Simulation summary

Compound	Symmetry	Case	Method	Remark	Result
Ag2HgSiSe3Te	Cm	-	r²SCAN	-	formation energy -0.26 eV per atom
Sc4TiCd5	P4/mmm	+0.5% biaxial strain in the (110) plane	PET-OMat-S (machine-learned potential)	-	energy relative to the unstrained cell 0.484 meV/atom; mean in-plane stress, positive in tension 0.717 GPa
IrRh2Fe3Pt2	Fmmm	-	MGGAC	-	magnetic moment 1.43 μB per atom
W2S3	P21/m	ε_biax = -0.5% in the (001) plane	GGA-PBEsol	-	volume 15.9 Å³ per atom
L12 Ni3Sn	Pm-3m	-1% biaxial strain in the (001) plane	HSE	doubtful: the average over energy may be far from the value at the Fermi level itself, and can even change the other way	density of states within about 0.2 eV of the Fermi level 0.325 states/eV per atom
ordered In0.6Al0.4As	C2/m	constrained to the In3Al2P5 lattice	r²SCAN	-	density of states within about 0.2 eV of the Fermi level 0.383 states/eV per atom
SrPtH4	Immm	-	HSE	-	theoretical smallest direct gap 2.945 eV; hole mass (harmonic mean over directions) 0.576 m_e
WMoO6	-	sheet, -0.8% biaxial strain in its plane	HSE12s	-	theoretical band gap 2.76 eV
V5NiSi2	P-4m2	-	r²SCAN-L	-	theoretical band gap 0.00 eV
MgAg2SnTe3Se	Cm	-	GGA-PBEsol	doubtful: the gap is so narrow that the bands may be crossed or inverted	theoretical band gap 0.05 eV
ScWRu	Imma	-	GGA-PBEsol	-	density 10.79 g/cm³; lattice constant a 5.214 Å; lattice constant b 5.492 Å; mean distance from the Ru site to its 12 nearest neighbours 2.844 Å
Ca2TaPt4Si3	P-4m2	-	SevenNet-0 (machine-learned potential)	-	bulk modulus 150 GPa